DFT results

PBEsol run on rutile germanium(IV) oxide, under biaxial strain of +1.5% in the (001) plane, other dimensions fixed finished: ⟨dNN⟩ = 1.891 Å, shortest Ge–neighbor distance in the first coordination shell = 1.891 Å, longest Ge–neighbour distance in the first coordination sphere = 1.957 Å
PET-OMAD-S (machine-learned potential) run on InScYN3 (P3m1, No. 156) finished: B0 = 177 GPa
PBEsol run on zinc-blende GaN (F-43m) finished: B0 = 188 GPa; vs expt.: GaN (wurtzite, P63mc): bulk modulus 187 GPa (high-pressure X-ray diffraction)
PET-OMAD-S (machine-learned potential) run on calcite lutetium orthoborate finished: B0 = 110 GPa
PBEsol run on carobbiite (potassium fluoride), biaxial ε∥ = +1.5%, (001) plane finished: strain energy = 1.395 meV/atom, direction-averaged in-plane stress σip (positive for tension) = 1.077 GPa
PBEsol run on IrRhCu2 (P3m1) finished: elastic tensor component C13 = 139.6 GPa, elastic tensor component C33 = 376.0 GPa, elastic tensor component C44 = 77.24 GPa, free-carrier plasma energy averaged over all directions = 5.829 eV, ħω_p,ab = 6.067 eV, Drude plasma energy ħω_p along the c axis = 5.321 eV
PBEsol run on 2H-aluminium nitride finished: lowest zone-center optical phonon frequency (negative if imaginary) = 235.5 cm⁻¹, mean κ_lat (T = 300 K) = 313.3 W/(m K), κph(300 K) perpendicular to the c axis = 325.8 W/(m K), c-axis component of the lattice thermal conductivity tensor at 300 K = 288.3 W/(m K), lattice thermal conductivity (κxx + κyy + κzz)/3 at 300 K with one isotope per element = 313.7 W/(m K); vs expt.: thermal conductivity 285 W/(m K) (300 K), thermal conductivity 180 W/(m K) (wurtzite, ceramic), thermal conductivity 180 W/(m K) (ceramic, sintered)
PW91 run on δ′-Al3Li (Pm-3m, No. 221) finished: calculated band gap Eg = 0.0 eV